DFT results

HSE run on Sc4InAlN6 [Pm], neutral nitrogen vacancy (V_N) (next to 2 Al, 1 In and 3 Sc), 24-atom supercell, elemental reference states (remark: doubtful: it includes the strain energy of another functional's geometry) finished: formation energy = 3.33 eV